Calculations on K(IF5)2(HF2) (I4/mcm, #140) with r2SCAN with spin–orbit coupling yield a valence spin splitting of 0.00 meV, a valence spin splitting coefficient α of 0.00 eV Å, a conduction spin splitting of 0.00 meV and a conduction spin splitting coefficient α of 0.00 eV Å.